Zr4AlC3 (P63/mmc), neutral C interstitial, 48-atom cell | r2SCAN | largest displacement of a host atom: 0.122 angstrom
ordered Hf1.5Zr0.5CN (C2/m), neutral point defect Va_Hf (next to 3 C and 3 N), 32-atom simulation cell | MGGAC | DOS within ~0.4 eV of E_F: 0.166 states/eV per atom
Ni2MgSi2 (I4/mmm), point defect Zn_Si, 1/10 substitution | HSE06 | substitution energy: 0.91 eV
Y3NiAl3Ge2 (P-62m), (10-10) surface, 17.9 Å film | r2SCAN | E_surf: 1.15 J/m²